* CrNbMo2O10 (space group P21/m): r²SCAN+U calculated smallest valence-to-conduction band separation at the same k-point 2.32 eV, calculated band gap including spin-orbit coupling 2.32 eV
* Tl3Ta3O10 (space group I4_1/amd): DFT-HSE06 calculated band gap 1.01 eV
* Na2Hf9N12 (space group C2/m): DFT-r2SCAN B0 133 GPa
* NbO(PO4) (space group P4/n): DFT-r2SCAN B0 60 GPa
* Mg12Zn3AlSe16 (space group R3m), (01-12) surface: DFT-r2SCAN E_surf 0.49 J/m^2
* CdZnIn4Se4S4 (space group Pm): r²SCAN+rVV10 ΔHf -0.75 eV/atom
* ZnTaSi2N4 (space group P-6m2): DFT-r2SCAN B0 119 GPa
* (311) Mg6Hf9N16 surface (space group C2/m): DFT-r2SCAN VBM depth below vacuum 4.28 eV
* Sr7MgBe13As14 (space group P3): DFT-r2SCAN calculated band gap 0.96 eV
* Ca4La5Ge10 (space group Cmmm): DFT-r2SCAN magnetic moment per atom 0.00 μ_B/atom
* HfZr2Al12C12 (space group P3m1): DFT-r2SCAN ΔHf -0.34 eV/atom
* Sc7Ta2N11 (space group P4/mmm), (110) surface: r²SCAN+rVV10 work function Φ 2.91 eV
* Cu12Hg5CdIn11BS30 (space group P1): r²SCANh calculated band gap 0.79 eV
* HfTeO5 (space group P-1): DFT-r2SCAN B0 126 GPa
* Sr4PbO5 (space group I4): HSEsol calculated smallest valence-to-conduction band separation at the same k-point 4.01 eV, calculated band gap including spin-orbit coupling 3.48 eV, crystal density 6.32 g/cm3, decomposition energy ΔEd (compound minus competing phases) 19 meV per atom
* Mg5Mn2O8 (space group Immm): r²SCAN+U ΔHf -2.69 eV/atom